Q: What does r²SCAN+rVV10 give for Ba4As2Te(11-1) (#9) (remark: may be polar)?
A: The specific surface energy is 0.72 J m-2.

Q: What does r2SCAN give for the (211) surface of Ti4As3 (I-43d)?
A: The specific surface energy is 1.45 J m-2.

Q: What does r2SCAN give for SrRbCl3(100) (#62)?
A: The specific surface energy is 0.29 J m-2.

Q: What does r²SCAN+rVV10 give for LuGdRbCsO4(001) (#10) (remark: may be polar)?
A: The specific surface energy is 1.92 J m-2.

Q: What does r²SCAN+rVV10 give for Th6SrNa6F30(11-20) (#148) (remark: perhaps lowered by a distortion)?
A: The specific surface energy is 0.76 J m-2.

Q: What does r2SCAN give for the (110) surface of PtCuBe4 (F-43m)?
A: The specific surface energy is 2.31 J m-2.

Task: estimate the r2SCAN result for the (100) surface of half-Heusler HfNiSn (F-43m) (no spin).
Answer: specific surface energy 2.08 J m-2

Task: estimate the r²SCAN+rVV10 result for the (011) surface of Pt2BP7F24 (Pm).
Answer: specific surface energy 0.09 J m-2

Task: estimate the r2SCAN result for the (20-1) surface of KNa11BiNb3O16 (Cm) (remark: may be polar).
Answer: specific surface energy 0.80 J m-2

Q: What does r2SCAN give for Cd2MgCaS4(230) (#7)?
A: The specific surface energy is 0.51 J m-2.

Q: What does r2SCAN give for Ag15Ge2P15N32(100) (#1) (remark: may be polar)?
A: The specific surface energy is 1.36 J m-2.

Task: estimate the r2SCAN result for Pt2ZrY(010) (#38).
Answer: specific surface energy 1.52 J m-2

Q: What does r2SCAN give for TaZrC2(11-28) (#194)?
A: The specific surface energy is 2.49 J m-2.

Q: What does r2SCAN give for VGd4O4Se3(001) (#10)?
A: The specific surface energy is 0.80 J m-2.

Task: estimate the r2SCAN result for Ca2BaH5F(11-20) (#189).
Answer: specific surface energy 0.54 J m-2

Task: estimate the r2SCAN result for BeZr2B3(3-2-12) (#148).
Answer: specific surface energy 2.96 J m-2

Task: estimate the r2SCAN result for TaSr2O4(001) (#139).
Answer: specific surface energy 0.36 J m-2

Q: What does r2SCAN give for HgVTaC(0001) (#164)?
A: The specific surface energy is 0.71 J m-2.

Q: What does r2SCAN give for the (112) surface of Nb35WN18 (Cm)?
A: The specific surface energy is 2.86 J m-2.

Task: estimate the r²SCAN+rVV10 result for GaTlI4(011) (#14).
Answer: specific surface energy 0.12 J m-2

Task: estimate the r2SCAN result for the (001) surface of LaGa6 (I4/mmm).
Answer: specific surface energy 0.38 J m-2

Q: What does r2SCAN give for the (131) surface of Pt4Ge (Cmmm)?
A: The specific surface energy is 1.40 J m-2.

Task: estimate the r²SCAN+U result for Mo2BeO4(121) (#62).
Answer: specific surface energy 1.79 J m-2

Task: estimate the r²SCAN+rVV10 result for Ga3BO6(011) (#62).
Answer: specific surface energy 1.69 J m-2